Q: What does DFT-r2SCAN give for the Ti2VIr3 (110) surface (P4/mmm) (8.0-Å-thick slab)?
A: The computed band gap is 0.00 eV.

Q: What does DFT-PBEsol give for Pb_Mn in hexagonal MnCoGe (P63/mmc) (1 out of 12)?
A: The substitution energy is 3.42 eV.